Computed values

FrICl2 [R-3m]
functional: HSE06
cell volume per atom: 39.0 Å³ per atom

tetragonal Pd$_4$Se [P-42$_1$c]
functional: r2SCAN
cell volume per atom: 15.8 Å³ per atom

rhombohedral Sn$_3$GeSi$_6$ [R3m]
functional: PBEsol
cell volume per atom: 24.3 Å³ per atom

rhombohedral AuCsF$_6$ [R-3m]
functional: PET-MAD-S 1.6 (machine-learned potential)
cell volume per atom: 18.7 Å³ per atom

orthorhombic CdCs$_2$S$_2$ [Ibam], -0.8% isotropic strain within the (010) plane
functional: LDA
cell volume per atom: 32.3 Å³ per atom

rhombohedral Al$_2$AuNi [R3m]
functional: HSE06
cell volume per atom: 14.9 Å³ per atom

trigonal Ga$_2$SrGe$_2$ [P-3m1]
functional: PET-OMat-S (machine-learned potential)
cell volume per atom: 24.2 Å³ per atom

cubic Co$_4$TiSc [F-43m]
functional: r2SCAN
cell volume per atom: 12.4 Å³ per atom